interstitial H near the interface of amorphous HfO2 on amorphous Al2O3, 1.1 Å into the amorphous Al2O3 from interface 1, bonded to 1 O at charge +1, bonded to 1 Al + 1 Hf at charge -1 by r²SCAN (remark: one site in one model; its depth differs with its charge; the same calculation in HSE06 missed its lab check) → (+1/-1) charge transition level above the a-HfO2 VBM 2.81 eV
Ir(CH2CHCH2)(CO)3* → Ir(CO)3* + CH2CHCH2* on Ir(111) with 3.1 CH2CHCH2/nm² preadsorbed, 1.61 nm² cell by rev-vdW-DF2 (remark: this method missed its lab check on clean surfaces' barriers; a bond is so stretched that an adsorbate may be little more than its pieces; a ligand is bound by another atom than usual; the barrier may be far too high, as the path may not begin at the reactant's lowest pose) → activation energy from the adsorbed reactant 0.77 eV
a-InGaZnO (In:Ga:Zn = 3:1:2), O atom (neighbours Zn at 1.95 Å (which has 4 O), In at 2.06 Å (6 O), In at 2.08 Å (5 O)), defect-free, quenched sample 7, 1 eV broadening, energy scale calibrated to ZnO's measured peak by r2SCAN with half a core hole (remark: not checked against measurements; a learned potential made the glass) → maximum cross-section σ_max of the 1st of 4 O K-edge absorption peaks 0.83 Mb, O K-edge XANES peak height (absolute cross section, 2nd of 4 peaks) 0.89 Mb, σ_abs at the 3rd of 4 O K-edge peaks 0.88 Mb, σ_peak (O K-edge, peak 4 of 4) 0.78 Mb
Ge(110) surface with each topmost Ge atom bonded to one H atom, etch step (*Ge)(*GeH)2Ge• + BCl3(g) → (*Ge)(*GeH)2GeCl + BCl2(g) (the dangling bond taking Cl from BCl3), 1.36 nm² cell by HSE06-D3(BJ)//r2SCAN+rVV10 (remark: this method missed its lab check on barriers; semilocal DFT tends to lower or remove radicals' barriers) → Ea (from the adsorbed state) 1.36 eV, E(TS) − E(separated reactants) 0.93 eV, ΔE_overall (maximum of later-state minus earlier-state energy, incl. desorption) 1.68 eV
H2O2 on CH2CHCH2-precovered Rh(111) (3.0 CH2CHCH2/nm²), 1.01 nm² cell by optB88-vdW//rev-vdW-DF2 (remark: the same calculation in rev-vdW-DF2 missed its lab check on clean surfaces) → binding energy to the surface (negative if bound) -0.64 eV
aminated (001) surface of monoclinic HfO2 with 3.8 bridging NH2 and 3.8 bridging OH groups per nm², Xe atom (no bond to the surface) of reacted XeF2 (split into Xe (with no bond to the surface) and 2 × F (on Hf)), coverage 0.95 per nm² by HSE06 ΔSCF on r2SCAN+rVV10 geometries (remark: its lab check passed, but had no case like this; the surface is metastable, as it has a lower form; other products may be lower) → EB(Xe 3d5/2) (adsorbate-free surface E_vac = 0, calibrated to one experimental line) 674.94 eV
reaction N2* → 2 N* on Si-terminated tetragonal WSi2(112) precovered with 14.5 Si per nm², 1.24 nm² cell by harmonic transition-state theory on rev-vdW-DF2 (remark: this method missed its lab check on clean surfaces' barriers; the barrier may be far too high, as the path may not begin at the reactant's lowest pose; the search may have missed a lower arrangement of the layer) → lg(k_rev/s⁻¹) at 300 °C, site-normalised, unit coverages -22.8, log10 γ at 300 °C, γ = reaction probability per gas-surface collision -9.8
reaction Al(CH3)3* → Al(CH3)2* + CH3* on Al-terminated γ-TiAl(110) precovered with 17.5 F per nm², 1.37 nm² cell by r2SCAN+rVV10//rev-vdW-DF2 (remark: the same calculation in rev-vdW-DF2 missed its lab check on clean surfaces' barriers; the layer has a lower arrangement that the search missed; the barrier may be too high, as the path starts above the reactants' lowest state; the surface itself rearranges; the search may have missed a lower arrangement of the layer; may include a further rebuilding of the surface; any barrier to entering the layer is left out; the slab's lower magnetic state isn't used) → energy of the activated complex relative to the reactant in the gas phase -0.30 eV
the aqueous cleavage of the Ge-O bond of Ge(OH)3-OSiH3 (a cluster model of SiGe's oxide) by F⁻, 4 further explicit waters, etchant at 1 mol/L, associative path by ωB97M-V/SMD//B3LYP-D4 (remark: this method missed its lab check) → electronic energy ΔE of the prereaction complex referenced to the free reactants -62.3 kJ mol⁻¹, ΔE_elec of TS1 (Ge-F formation) vs. separated reactants -52.0 kJ mol⁻¹, ΔE_elec of the intermediate (adduct) vs. separated reactants -85.5 kJ mol⁻¹, electronic energy ΔE of the second TS (rupture of the Ge–O bond) measured from the separated reactants -22.0 kJ mol⁻¹, electronic energy of the product complex relative to the isolated reactants -70.7 kJ mol⁻¹
a-InGaZnO (In:Ga:Zn = 5:1:6), O atom (bonded to 2 In and 2 Zn; 3.61 Å from the defect) at an O vacancy holding one H (charge +1; as H on metal; the missing O was bonded to 2 In and 2 Zn; nearest metals Zn at 1.7 Å, In at 2.0 Å, In at 2.6 Å, Zn at 2.8 Å and Zn at 3.0 Å) by LAK on r2SCAN geometries (remark: such values missed their lab check; a learned potential made the glass) → ¹⁷O quadrupolar coupling constant C_Q 1.85 MHz
gaseous W(PF3)4, name: tetrakis(trifluorophosphine)tungsten by binary-encounter-Bethe (BEB) theory on G0W0 levels//ωB97X-D3(BJ) (remark: not checked against measurements) → total electron ionization cross section at 70 eV 28.5 Å², total electron ionization cross section at 100 eV 29.7 Å², total electron ionization cross section at 200 eV 26.3 Å², total electron ionization cross section at 500 eV 16.9 Å², total electron ionization cross section at 1000 eV 10.7 Å²
α-cristobalite SiO2(101) surface with 4.9 single silanol groups/nm², reaction Y-O-H* + AlMe3 → Y-O-AlMe2* + CH4 (next cycle's ligand exchange; following O-H* + YCp3 → O-Y(C5H5)2* + CpH and then O-Y(C5H5)2* + H2O → O-Y(C5H5)(OH)* + CpH and then O-Y(C5H5)(OH)* + H2O → O-Y(OH)2* + CpH; the grafted Y is bonded to three O and one OH of the surface), 1.63 nm² cell by r2SCAN+rVV10 (remark: a surface group had already gained or lost an atom, unlike in the equation; the starting fragment isn't quite the equation's; charges from the smooth valence density) → Bader charge on the reacting O atom in the transition state -1.46 e, Bader charge on the reacting H atom in the transition state 0.43 e, Bader charge on the reacting Al atom in the transition state 2.34 e, Bader charge on the reacting C atom in the transition state -0.57 e
W (Im-3m), ordered alloy with indium at a site fraction x = 1/16 on the tungsten sublattice, neutral W15In cell of symmetry Pm-3m by r²SCAN (remark: good to about 1 Å³) → volume change per In atom relative to the pure host 3.5 Å^3
H/Si0.5Ge0.5(100)-(2×1) at a coverage of one H on each dimer atom, etch step (*Si)GeF3 + HF(g) + H2O(g) → *SiH + GeF4(g) + H2O(g) (HF breaking the last Ge-Si back bond, with H2O as the proton's relay; once the site has reacted with 2 HF), at the Ge that starts bonded to F at 1.73, F at 1.75, F at 1.75 and Si at 2.39 Å, whose 2.39 Å bond breaks, 1.22 nm² cell by r2SCAN+rVV10 (remark: one random arrangement of the alloy) → TS imaginary frequency (lower bound) 1097 cm⁻¹
monoclinic ZrO2 (P2_1/c), S on the O site, charge -1, spin 1/2, on the O site with 3 Zr at a mean 2.09 Å, about C1 symmetry, nucleus: O with 4 Zr at 2.15 to 2.28 Å, 2.15 Å from the atom with the most spin by r2SCAN on HSE06 geometries (remark: in a test radical the isotropic part was over 25% off the all-electron value) → isotropic hyperfine interaction with the oxygen-17 nucleus -2.30 MHz, A_dip(¹⁷O) (A∥ = A_iso + 2A_dip) -5.40 MHz
surface reaction Al(CH3)I2* → Al(CH3)I* + I* over θ-CuAl2(101) (Al/Cu termination) by harmonic transition-state theory on rev-vdW-DF2 (remark: this method missed its lab check on barriers; the saddle has no imaginary mode on a rigid slab; the saddle is mainly another motion than the bond's breaking) → base-10 logarithm of the forward reaction rate constant in s⁻¹ at 200 °C 12.2, base-10 logarithm of the forward reaction rate constant in s⁻¹ at 300 °C 12.2, base-10 logarithm of the forward reaction rate constant in s⁻¹ at 400 °C 12.2, lg(k_rev/s⁻¹) at 300 °C, site-normalised, unit coverages 10.5, log10 γ at 300 °C, γ = reaction probability per gas-surface collision 0.0
reaction Ru(cymene)(chd)* → Ru(cyclo[CH2CHCHCHCHCH])(cymene)* + H* on Ru(10-15) precovered with 5.9 NH per nm², 1.69 nm² cell, chd: 1,3-cyclohexadiene, cymene: p-cymene by RPBE//rev-vdW-DF2 (remark: the layer rearranges into a higher form than its reference, and a lower one may exist; the search may have missed a lower arrangement of the layer) → energy of the activated complex relative to the reactant in the gas phase 2.16 eV, transition-state destabilisation relative to the clean surface, both energies referenced to the gas (positive = less stable) 4.00 eV
hydrogenated amorphous Si network (H12Si108) in which 10% of the atoms are H, reaction Si-Si + CH3OH → Si-OCH3 + H-Si of one molecule with one Si-Si bond, at one 2.29 Å bond picked as typical, with the attacked Si bonded to 2 H and 2 Si, and the leaving Si to 4 Si at angles of 101°, 103° and 132° to the bond by r2SCAN+rVV10 (remark: not checked against measurements; a learned potential made the glass; some cells of the glass have a lower form) → energy of the pre-reaction complex relative to the gas-phase molecule and the bare glass 0.90 eV
rhodium solute at the Σ9 (114)[1-10] coincidence-site-lattice symmetric tilt boundary in bcc molybdenum, substituting for Mo 2.1 Å from the boundary plane, one solute atom per 0.84 nm² by r²SCAN (remark: this method missed its lab check) → E_seg relative to a substitutional site in bulk Mo (negative if bound) -0.74 eV
In-Zn-O in the amorphous phase (In:Zn at. ratio 2:1), O atom (of a hydroxyl; neighbours Zn at 2.04 Å (which has 4 O), In at 2.21 Å (6 O), In at 2.27 Å (5 O); H at 0.981 Å; 0.98 Å from the defect) at interstitial H (charge +1; as a hydroxyl; nearest metals Zn at 2.4 Å, Zn at 2.5 Å, In at 2.6 Å, In at 2.7 Å and In at 2.9 Å), 1 eV broadening, energy scale calibrated to ZnO's measured peak by r2SCAN with half a core hole (remark: not checked against measurements; a learned potential made the glass) → maximum cross-section σ_max of the 1st of 3 O K-edge absorption peaks 1.02 Mb, O K-edge XANES peak height (absolute cross section, 2nd of 3 peaks) 1.33 Mb, σ_abs at the 3rd of 3 O K-edge peaks 0.38 Mb
Ca1 F2 (Fm-3m), defect pair of O on the F site and Y on the Ca site, charge 0, C3v symmetry, local vibrational mode: the 2nd highest of 2, 2-fold degenerate by r²SCAN (remark: may lie within the host's longitudinal optical band) → fraction of the mode's kinetic energy localized on the defect's O atom 0.50, fraction of the mode's kinetic energy on an F atom 2.75 Å from the defect's O (largest fraction among 3 such atoms) 0.02, mode kinetic energy fraction on F at 2.75 Å from the defect O atom (2nd highest value among 3 such neighbors) 0.02, mode kinetic energy fraction on F at 2.84 Å from the defect's O 0.02, proportion of the vibrational mode's kinetic energy carried by an F neighbour 2.85 Å away from the O of the defect (greater share of 2 such neighbours) 0.02, squared amplitude of the normalized mass-weighted eigenvector on a Ca atom 2.29 Å from the defect O 0.02
amorphous In-Ga-Zn oxide (In:Ga:Zn = 1:2:1), O atom (bonded to 3 Ga; 2.92 Å from the defect) at an O vacancy holding one H (charge +1; as H on metal; the missing O was bonded to 1 In and 2 Ga; nearest metals Ga at 1.9 Å, In at 2.1 Å, Ga at 2.4 Å, Zn at 2.8 Å and In at 3.6 Å) by LAK on r2SCAN geometries (remark: such values missed their lab check; a learned potential made the glass) → ¹⁷O quadrupolar coupling constant C_Q 5.00 MHz
germanium adatom on titanium (0001) by PBEsol (remark: the same calculation in r2SCAN+rVV10 missed its lab check on barriers; the program warned about an electronic state) → lowest-barrier direction's hop activation energy 0.043 eV
bare AlN(10-10) surface, ordered monolayer of the carboxylic acid C5H10O2 (R-COOH → RCOO* + H*, R = butyl, H* on a surface anion), 2.59 molecules per nm², 2 per cell by optB88-vdW on rev-vdW-DF2 geometries (remark: not checked against measurements) → grafting energy per molecule from the vapour onto the ungrafted surface (favourable when negative) -5.05 eV
bare anatase TiO2(001), etch step COF2(g) → COF (on 1 O and 1 Ti) + F (on 1 Ti) (COF2 breaking its C-F bond), 1.28 nm² cell by rev-vdW-DF2//r2SCAN+rVV10 (remark: not checked against measurements; a barrierless path may exist; a higher saddle may lie on the way; the path starts from an adduct; the saddle covers only a later part of the step; the surface is metastable, as it has a lower form) → Ea from the adsorbed state 0.53 eV, energy of the transition state relative to the isolated reactants -1.64 eV
Al0.75Sc0.25N in the NaCl (B1) structure containing 4.17% magnesium and 4.17% hafnium on the metal sites, stress-free, one quasi-random Al32Sc12Hf2Mg2N48 cell by r2SCAN+rVV10 (remark: not checked against measurements) → lattice constant a 4.208 Å
formation of Ru(CO)4* and CO* from Ru(CO)5* on the Al-terminated (100) face of RuAl precoated with aluminum at 14.9 at./nm², 1.61 nm² cell by rev-vdW-DF2 (remark: this method missed its lab check on clean surfaces' barriers; an adsorbed state may be short-lived; the surface itself rearranges; the layer is metastable; further bonds break past the saddle) → activation energy from the adsorbed reactant 0.20 eV
gaseous V(OH)4, name: tetrahydroxovanadium by binary-encounter-Bethe (BEB) theory on G0W0 levels//ωB97X-D3(BJ) (remark: not checked against measurements) → peak value of the total electron ionisation cross-section Q_ion 12.0 Å², electron energy at the peak of the ionisation cross section 94 eV
In-Zn-O in the amorphous phase (In:Zn at. ratio 5:1), O atom (bonded to 1 In and 3 Zn; 3.05 Å from the defect) at interstitial H (charge +1; as a hydroxyl; nearest metals Zn at 2.4 Å, In at 2.6 Å, In at 2.7 Å, In at 2.8 Å and Zn at 2.8 Å) by r²SCAN (remark: such values missed their lab check; a learned potential made the glass) → ¹⁷O quadrupolar coupling constant C_Q -0.76 MHz, EFG asymmetry parameter η 0.88
theta-Al2O3, defect pair of Ga on the Al site and an O vacancy, charge -1, spin 1/2, on the Al site with 4 O at a mean 1.77 Å and the O site with 3 Al at a mean 1.79 Å, about C1 symmetry, nucleus: O with 3 Al at 1.75 to 1.89 Å, 1.89 Å from the atom with the most spin by HSE06 → isotropic hyperfine interaction with the oxygen-17 nucleus -55.0 MHz, A_dip(¹⁷O) (A∥ = A_iso + 2A_dip) -6.59 MHz, ¹⁷O quadrupole coupling constant 2.71 MHz, EFG asymmetry parameter η 0.33, spin-up minus spin-down electron count in the atom's Voronoi cell 0.054 electrons, s-orbital spin population in the atom's PAW sphere 0.006 electrons
a-InGaZnO (In:Ga:Zn = 1:3:6), Zn atom (bonded to 4 O at 1.92 to 2.04 Å), defect-free, quenched sample 6 by r²SCAN (remark: such values missed their lab check; a learned potential made the glass) → ⁶⁷Zn C_Q 27.6 MHz, EFG asymmetry parameter η 0.53
In-Zn-O in the amorphous phase (In:Zn at. ratio 1:2), O atom (neighbours Zn at 1.93 Å (which has 4 O), Zn at 1.96 Å (4 O), In at 2.17 Å (6 O), In at 2.35 Å (6 O)), defect-free, quenched sample 3, 1 eV broadening, energy scale calibrated to ZnO's measured peak by LAK with a full core hole on r2SCAN geometries (remark: such values missed their lab check; a learned potential made the glass) → leading-edge position of the O K-edge XAS at σ_abs = 0.25 Mb 531.44 eV, O K-edge absorption centroid position in the 528–548 eV window 538.54 eV, O K-edge XAS peak position (1st of 4 peaks) 533.5 eV, E_peak (O K-edge XAS, 2nd of 4 peaks) 536.6 eV, E_peak (O K-edge absorption, peak 3 of 4) 538.4 eV, O K-edge XANES peak energy (peak 4 of 4) 543.5 eV